Computed values

Crystal; Symmetry; System; Functional; Electronic density of states near the Fermi level (within about 0.2 eV) [states/eV per atom]
titanium niobium carbide TiNbC; R3m; (11-20) surface, thickness t = 7.7 Å; HSE06 hybrid DFT; 0.471